First-principles data

* Cs2UCl6 (space group P-3m1, no. 164): r2SCAN+U vibrational contribution to the free energy at 50 K 19 meV/atom, vibrational contribution to the free energy at 100 K 10 meV/atom, vibrational contribution to the free energy at 200 K -22 meV/atom, vibrational contribution to the free energy at 298 K -65 meV/atom, vibrational contribution to the free energy at 600 K -242 meV/atom, vibrational contribution to the free energy at 1000 K -537 meV/atom
* Ca4Bi2O (space group I4/mmm): r2SCAN+rVV10 and r2SCAN peak center of the strongest Raman line 163 cm⁻¹, area percentage of the strongest Raman peak 49, differential Raman cross section per unit volume of the strongest line 1300 ×10⁻⁹ per cm per sr, Raman scattering efficiency integrated over the whole spectrum 2600 ×10⁻⁹ per cm per sr, isotropic average of the electronic dielectric tensor 8.70
* SbO2F (space group Cc, no. 9): r2SCAN meta-GGA vibrational contribution to the free energy at 50 K 69 meV/atom, vibrational contribution to the free energy at 100 K 67 meV/atom, vibrational contribution to the free energy at 200 K 59 meV/atom, vibrational contribution to the free energy at 298 K 43 meV/atom, vibrational contribution to the free energy at 600 K -42 meV/atom, vibrational contribution to the free energy at 1000 K -210 meV/atom
* Li3GdSb2 (space group P-3m1), at 600 K: r2SCAN meta-GGA percentage ratio of third-order to harmonic forces under classical thermal sampling 28, percent of heat-carrying phonon scattering due to four-phonon processes 24, coherences' conductivity κC as a percentage of total lattice thermal conductivity 7
* Zr3Ni3Sb4 (space group I-43d, no. 220): r2SCAN + spin-orbit coupling (remark: The undoped crystal's own electrons and holes change the coefficient by 10 μV/K or more up to 10¹⁹ per cm³ at 600 K and up to 10²⁰ at 900 K, and the second set's often at heavier doping and lower temperature too. Those values, of which some even have their sign reversed, hang on the gap, and on giving electrons and holes the same relaxation time. HSE06 gives these bands a gap of 0.55 eV) S_undoped(300 K) with DOS scattering -820 uV/K, S_undoped(600 K) with DOS scattering -419 uV/K, S_undoped(900 K) with DOS scattering -280 uV/K
* RbNaO (space group P4/nmm), holes: HSE06 + spin-orbit coupling thermopower S with 1e+18 carriers/cm³ at 900 K 908 uV/K, thermopower S with 1e+19 carriers/cm³ at 900 K 710 uV/K, thermopower S with 1e+20 carriers/cm³ at 900 K 512 uV/K, thermopower S with 1e+21 carriers/cm³ at 900 K 317 uV/K
* KYCu2O4 (space group P4/mmm, no. 123): r2SCAN meta-GGA (remark: may be too low, without LO-TO splitting) highest lattice vibrational frequency 589 cm⁻¹
* Ag2HgGeTe3Se (space group Cm, no. 8), p-type transport: HSE06 + spin-orbit coupling thermopower S with 1e+18 carriers/cm³ at 900 K -81 uV/K, thermopower S with 1e+19 carriers/cm³ at 900 K 306 uV/K, thermopower S with 1e+20 carriers/cm³ at 900 K 222 uV/K, thermopower S with 1e+21 carriers/cm³ at 900 K 110 uV/K